According to PBEsol, nickel substituting for arsenic (Ni_As) in luzonite AsCu3S4 (substitution level 1/5) has a substitution energy of -0.33 eV.

At the r2SCAN+SOC level, Se substituting for S (site 4 of 4) in RbIn5S8 (C2/m) (1 in 16) (remark: doubtful: it includes the strain energy of another functional's geometry) shows a substitution energy of 0.24 eV.

At the PBEsol level, nitrogen substituting for oxygen (N_O) in AlOSr3 (#221) (substitution level 1/8) shows a substitution energy of 3.97 eV.

At the r²SCAN level, cobalt substituting for copper (Co_Cu) in CuLa2Mg4Pt (#38) (substitution level 1/4) shows a substitution energy of 0.51 eV.

According to r2SCAN+SOC, As substituting for Ge in Sc10Ge3Te3 (P31m) (1 in 9) (remark: doubtful: it includes the strain energy of another functional's geometry) has a substitution energy of -0.72 eV.

At the vdW-DF level, arsenic substituting for germanium (As_Ge) in GeI2La2 (#166) (substitution level 1/7) (remark: doubtful: it includes the strain energy of another functional's geometry) shows a substitution energy of -1.55 eV.

At the HSE06 level, molybdenum substituting for tantalum (Mo_Ta) (site 2 of 2) in O11SrTa4 (#182) (substitution level 1/8) shows a substitution energy of 4.03 eV.

According to r²SCAN, zirconium substituting for hafnium (Zr_Hf) in GeHfO3 (#160) (substitution level 1/9) (remark: doubtful: it includes the strain energy of another functional's geometry) has a substitution energy of 0.40 eV.

At the PBEsol level, bismuth substituting for mercury (Bi_Hg) in HgO4Zn3 (#31) (substitution level 1/4) shows a substitution energy of -1.12 eV.

According to BEEF-vdW, indium substituting for manganese (In_Mn) in orthorhombic Al6Mn (substitution level 1/4) (remark: doubtful: it includes the strain energy of another functional's geometry) has a substitution energy of 3.78 eV.

At the r²SCAN level, magnesium substituting for niobium (Mg_Nb) in A15 AlNb3 (substitution level 1/24) shows a substitution energy of 0.40 eV.

According to r²SCAN, sulfur substituting for arsenic (S_As) in ZB AsIn (substitution level 1/16) (remark: doubtful) has a substitution energy of -0.19 eV.

According to PBEsol, cobalt substituting for nickel (Co_Ni) (next to 11 Ni and 1 P) in Ni8P (#139) (substitution level 1/24) has a substitution energy of 0.15 eV.

At the SevenNet-l3i5 (machine-learned potential) level, Y substituting for Ce in CeFe2P2 (I4/mmm) (1 in 5) shows a substitution energy of -0.18 eV.

According to r2SCAN+SOC, indium substituting for tin (In_Sn) in RuSn2 (#140) (substitution level 1/16) (remark: doubtful: it includes the strain energy of another functional's geometry) has a substitution energy of 0.06 eV.

At the SevenNet-0 (machine-learned potential) level, mercury substituting for zinc (Hg_Zn) (site 2 of 3) in Cd3S2Se4Zn3 (#8) (substitution level 1/9) shows a substitution energy of 1.13 eV.

At the PBEsol level, zinc substituting for silver (Zn_Ag) (site 1 of 2) in Ag2Br2HgI2 (#5) (substitution level 1/10) shows a substitution energy of -0.09 eV.

At the HSE06+D3(BJ) level, bromine substituting for sulfur (Br_S) (next to 1 Nb and 2 Ta) in Nb2S8TaW (#25) (substitution level 1/16) (remark: doubtful: it includes the strain energy of another functional's geometry) shows a substitution energy of -0.39 eV.

At the PBEsol level, lead substituting for silver (Pb_Ag) (next to 1 Ag, 1 In and 7 La) in Ag3InLa3 (#2) (substitution level 1/12) shows a substitution energy of -0.74 eV.

At the PBEsol level, magnesium substituting for aluminum (Mg_Al) (next to 8 Al and 4 Ti) in r-Al2Ti (substitution level 1/16) shows a substitution energy of 0.90 eV.

According to MACE-MPA-0 (machine-learned potential), lead substituting for indium (Pb_In) in In2MgRh3 (#123) (substitution level 1/8) has a substitution energy of 1.07 eV.

At the HSE06 level, N substituting for S in Nb3S (C2) (1 in 8) shows a substitution energy of 1.85 eV.

At the SevenNet-l3i5+D3(BJ) (machine-learned potential) level, Hf substituting for Sc (site 3 of 3) in Sc5AlN6 (P-3m1) (1 in 20) shows a substitution energy of -0.41 eV.

According to HSE06, S substituting for P in Ca5SbP2 (Fmmm) (1 in 8) has a substitution energy of -1.16 eV.